We ran CCSD(T)//ωB97X-D3(BJ) on the gas-phase dissociative ionization e⁻ + GaMe(NHMe) → GaMe + NHMe⁺ (rearranged) + 2 e⁻ (remark: not checked against measurements) and found that its thermochemical threshold energy at 0 K is 7.80 eV. We ran r2SCAN-D4//ωB97X-D3(BJ) on the gas-phase ion-pair formation e⁻ + SiMeI → SiI⁺ + CH3⁻ + e⁻ (remark: not checked against measurements) and found that its thermochemical threshold energy at 0 K is 10.25 eV.